compound  method  remark  thermodynamic energy threshold E_thr at 0 K [eV]
dissociative ionization of gaseous SiF2(NCO) to SiF2⁺ + NCO + 2e⁻ by electron impact  PBE0-D3(BJ)//ωB97X-D3(BJ)  not checked against measurements  13.75